DFT results

non-crystalline In-Zn oxide of metal composition In:Zn = 5:1, O atom (bonded to 2 In and 2 Zn; 3.90 Å from the defect) at an O vacancy (charge 0; the missing O was bonded to 3 In; nearest metals In at 1.8 Å, In at 1.9 Å, In at 2.2 Å, Zn at 3.4 Å and Zn at 3.5 Å) by r2SCAN meta-GGA (remark: such values missed their lab check; a learned potential made the glass; it may ionize in a larger cell; includes a lasting rearrangement of the glass) → oxygen-17 quadrupolar coupling C_Q 3.45 MHz, asymmetry parameter of the nuclear quadrupole interaction 0.38